First-principles data

Hg2ZnSnS4 (P-42m, No. 111) / rev-vdW-DF2 (remark: doubtful: the cell and its end members may not have kept one structure) / SnHg3S4–SnZn3S4 mixing energy (P-43m endmembers as reference) -5.593 meV per atom